DFT results

compound & symmetry & case & functional & computed band-gap energy [eV] & expt. \\
\hline
WC & P6$_{3}$/mmc, #194 & - & DFT (PBE) & 0.0 & WC (P-6m2): band gap = 0 eV (a metal, no gap) \\
CuY$_{2}$NaS$_{4}$ & Cmcm, #63 & +1.5% axial strain along [001] at fixed cross-section & PBE0 & 2.6 & - \\